crystal; case; method; remark; valence band top measured from that of the wurtzite phase, using anion alignment [eV]; CBO with respect to the wurtzite phase (anion-aligned, positive if higher than in wurtzite) [eV]
O-doped zinc-blende Al0.83Sc0.17N with 6.25% anion substitution and compensating cation vacancies on 2.08% of cation sites; stress-free, one quasi-random Al39Sc8N45O3 cell; HSE06 on r2SCAN+rVV10 geometries; not checked against measurements; 0.52; -0.99
rocksalt-structured ZnO with substitutional In (4.17% of cation sites) and charge-compensating cation vacancies (2.08% of cation sites); stress-free, one quasi-random Zn45In2O48 cell; HSE06 on r2SCAN+rVV10 geometries; not checked against measurements; -0.11; 0.24
zinc blende AlN co-doped with 33.3% Zn and 16.7% V on the cation sites; stress-free, one quasi-random Al24Zn16V8N48 cell; HSE06 on r2SCAN+rVV10 geometries; not checked against measurements; -0.13; -0.29
ZnO in the flat-layer P6_3/mmc-type hexagonal structure (planarity imposed), 4.17% of cation sites occupied by Cd; stress-free, one quasi-random Zn46Cd2O48 cell; HSE06 on r2SCAN+rVV10 geometries; not checked against measurements; -0.13; 0.04
GaN in the flat-layer P6_3/mmc-type hexagonal structure (planarity imposed), 66.7% of cation sites occupied by Sc; stress-free, one quasi-random Sc32Ga16N48 cell; HSE06 on r2SCAN+rVV10 geometries; not checked against measurements; 0.13; -0.12
layered hexagonal AlN alloyed with Mg and Ti (12.5% and 12.5% of the cation sublattice, respectively), flat layers imposed; stress-free, one quasi-random Al36Mg6Ti6N48 cell; HSE06 on r2SCAN+rVV10 geometries; not checked against measurements; 0.46; 0.12
zincblende GaN with 33.3% Nd cation substitution; stress-free, one quasi-random Ga32Nd16N48 cell; HSE06 on r2SCAN+rVV10 geometries; "not checked against measurements; 4f levels left out"; -0.07; 0.06
zincblende GaN with 41.7% Sc cation substitution; stress-free, one quasi-random Ga28Sc20N48 cell; HSE06 on r2SCAN+rVV10 geometries; not checked against measurements; 0.01; 0.34
AlN in the flat-layer P6_3/mmc-type hexagonal structure (planarity imposed), 25% of cation sites occupied by Yb; stress-free, one quasi-random Al36Yb12N48 cell; HSE06 on r2SCAN+rVV10 geometries; "not checked against measurements; 4f levels left out"; 1.20; -0.24
layered hexagonal AlN alloyed with Zn and Ti (16.7% and 16.7% of the cation sublattice, respectively), flat layers imposed; stress-free, one quasi-random Al32Zn8Ti8N48 cell; HSE06 on r2SCAN+rVV10 geometries; not checked against measurements; 0.84; -0.42
AlN in the flat-layer P6_3/mmc-type hexagonal structure (planarity imposed), 41.7% of cation sites occupied by Y; stress-free, one quasi-random Al28Y20N48 cell; HSE06 on r2SCAN+rVV10 geometries; not checked against measurements; 0.80; -0.41
layered hexagonal AlN alloyed with Ca and Hf (25% and 25% of the cation sublattice, respectively), flat layers imposed; stress-free, one quasi-random Al24Ca12Hf12N48 cell; HSE06 on r2SCAN+rVV10 geometries; not checked against measurements; 0.30; -0.37
AlN in the NaCl (B1) structure containing 25% zinc and 12.5% tantalum on the metal sites; stress-free, one quasi-random Al30Zn12Ta6N48 cell; HSE06 on r2SCAN+rVV10 geometries; not checked against measurements; -0.10; -0.36
ZnO in the NaCl (B1) structure containing 25% magnesium on the metal sites; stress-free, one quasi-random Zn36Mg12O48 cell; HSE06 on r2SCAN+rVV10 geometries; not checked against measurements; 0.26; 0.51
rock salt Al0.83Sc0.17N with Gd on 16.7% of the cation sites; stress-free, one quasi-random Al32Sc8Gd8N48 cell; HSE06 on r2SCAN+rVV10 geometries; "not checked against measurements; 4f levels left out"; 0.94; -1.01
zinc blende AlN co-doped with 4.17% Ca and 2.08% Ta on the cation sites; stress-free, one quasi-random Al45Ca2TaN48 cell; HSE06 on r2SCAN+rVV10 geometries; not checked against measurements; 0.56; -0.46
Ga0.75Sc0.25N in the NaCl (B1) structure containing 4.17% boron on the metal sites; stress-free, one quasi-random Ga34Sc12B2N48 cell; HSE06 on r2SCAN+rVV10 geometries; not checked against measurements; 0.52; -0.29
zincblende GaN with 33.3% Sc cation substitution; stress-free, one quasi-random Ga32Sc16N48 cell; HSE06 on r2SCAN+rVV10 geometries; not checked against measurements; -0.18; 0.00
zinc blende AlN with Sc on 20.8% of the cation sites; stress-free, one quasi-random Al38Sc10N48 cell; HSE06 on r2SCAN+rVV10 geometries; not checked against measurements; -0.15; -0.96
rocksalt-structured Al0.75Sc0.25N with substitutional Zr (12.5% of cation sites) and charge-compensating cation vacancies (4.17% of cation sites); stress-free, one quasi-random Al28Sc12Zr6N48 cell; HSE06 on r2SCAN+rVV10 geometries; not checked against measurements; 0.41; -1.65
Al0.75Sc0.25N in the NaCl (B1) structure containing 33.3% gallium on the metal sites; stress-free, one quasi-random Al20Ga16Sc12N48 cell; HSE06 on r2SCAN+rVV10 geometries; not checked against measurements; 0.77; -0.37
zincblende Al0.83Sc0.17N with 16.7% La cation substitution; stress-free, one quasi-random Al32Sc8La8N48 cell; HSE06 on r2SCAN+rVV10 geometries; not checked against measurements; -0.03; -0.11
rock salt AlN with Be on 8.33% of the cation sites and O on 8.33% of the anion sites; stress-free, one quasi-random Al44Be4N44O4 cell; HSE06 on r2SCAN+rVV10 geometries; not checked against measurements; 0.85; 1.45
Ga0.75Sc0.25N in the NaCl (B1) structure containing 16.7% aluminum on the metal sites; stress-free, one quasi-random Ga28Sc12Al8N48 cell; HSE06 on r2SCAN+rVV10 geometries; not checked against measurements; 0.62; -0.27